We ran r²SCAN+D4 on a sheet of LiOH (P4/nmm) (3 layers) and found that its ionization potential is 5.2 eV.